First-principles data

At the G0W0 with spin-orbit coupling level, Bi11Sc12SbO36 in P1 shows a calculated band gap of 3.91 eV. At the HSE06 hybrid DFT level, Ti2Au2AgNaO6 in C2/m, no. 12 shows a calculated band gap of 1.99 eV. At the HSE06 hybrid DFT level, BaSrZrO4 in P-421m shows a calculated band gap of 4.80 eV. According to evGW0, Al6Ca2SrC6 in P-31m, no. 162 has a calculated band gap of 1.79 eV.